Computed values

According to r²SCAN, Cd$_{5}$S$_{2}$Te$_{4}$Zn [Cm] ((001) biaxial strain, ε = +1.5%) has a conduction-band effective mass of 0.11 m0.
At the HSE06 level, La$_{4}$O$_{8}$Pt [Cmmm] (at a pressure of 1.5 GPa) shows a cell volume per atom of 14 Å^3/atom.